DFT results

Ta3Te (space group Pm-3n) | r²SCAN (remark: without LO-TO splitting) | highest optical phonon frequency at Γ: 224 cm^-1
hexagonal close-packed Al | GGA-PBEsol (remark: without LO-TO splitting) | highest optical phonon frequency at Γ: 319 cm^-1